Simulation summary

Formula; Space group; System; Functional; Result
Mg4P6N12Se(1 1 0); I-43m; terminated by half a layer of P, with 2 N beneath; DFT-r2SCAN; "position of filled surface states above the valence band edge 1.53 eV; depth of empty surface states below the conduction band minimum 2.15 eV; half the trace of the surface stress tensor (tensile positive) -0.1 N/m"
GaP; -; As diffusing interstitially, zinc-blende, singly positive; DFT-r2SCAN; migration energy for three-dimensional diffusion 0.85 eV